First-principles data

Crystal	Theory	Interface separation energy [J/m2]	Shortest interatomic distance across the interface [Å]	Interface dipole [eV]
Ge (111) with a RbSmO2 (0001) overlayer	r2SCAN+rVV10	0.476	3.68	-3.78